orthorhombic AlB3N4 (space group Imm2) was studied in optB88-vdW, where its calculated energy band gap equals 2.31 eV. orthorhombic NaLiMg2F6 (space group Amm2) (at 10 GPa) was studied in DFT (LDA), where its calculated energy band gap equals 7.61 eV. Within B3PW91, rhombohedral Cu3TeS3Cl (space group R3m) ((0001) biaxial strain, ε = +2%) is found to have a calculated energy band gap of 1.63 eV. Within HSEsol, ScGaAl2O6 (space group R3) (+4.5% biaxial strain in the (0001) plane, other dimensions held) is found to have a calculated energy band gap of 4.71 eV. Within DFT-HSE06, hexagonal PbCdSSe (space group P6_3mc) (-0.75% strain applied along the [0001] axis) is found to have a calculated energy band gap of 1.85 eV. orthorhombic TiVW2N2 (space group C222_1) was studied in DFT (LDA), where its calculated energy band gap equals 0.00 eV. In the lab, unstrained KNiF3 (cubic perovskite, Pm-3m) shows a band gap of 6.2 eV (approximate value). Within DFT-PBE, cubic perovskite potassium nickel trifluoride (under uniaxial strain of +2.4% in the [110] direction, other dimensions fixed) (remark: doubtful) is found to have a calculated energy band gap of 1.25 eV. tetragonal Re3Ir (space group I4/mmm) ((001) biaxial strain, ε = -1%) was studied in DFT-r2SCAN, where its calculated energy band gap equals 0.00 eV. hexagonal CuRhP (space group P-62m) (keeping the CuCoP lattice) was studied in DFT-PBE, where its calculated energy band gap equals 0.00 eV. Within DFT-PBEsol, a two-dimensional structure of Pt3TeS2Se3 (both in-plane lattice constants changed by -1%) is found to have a calculated energy band gap of 1.35 eV. trigonal SnGe9Si6 (space group P3m1) ((0001) biaxial strain, ε = -1.2%) was studied in DFT-PBE, where its calculated energy band gap equals 0.00 eV. monoclinic BaGa2As2 (space group P2_1/c) (-4.5% biaxial strain in (010), no Poisson relaxation) was studied in HSE06@PBE, where its calculated energy band gap equals 1.76 eV. orthorhombic Mg2ZnO3 (space group Pmmm) was studied in PBE+D3(BJ), where its calculated energy band gap equals 2.45 eV. As measured, GeS (Pnma) has a band gap of 1.8 eV (300 K). Within HSE06@PBE, orthorhombic germanium monosulfide is found to have a calculated energy band gap of 1.62 eV. perovskite strontium cobaltite ((001) biaxial strain, ε = -2%) was studied in DFT-PBE, where its calculated energy band gap equals 0.00 eV. When unstrained AlSb (zincblende, F-43m) is measured, the band gap is 1.6 eV (0 K). wurtzite aluminum antimonide ((0001) biaxial strain, ε = +2.4%) was studied in GW (G0W0@PBE), where its calculated energy band gap equals 1.01 eV.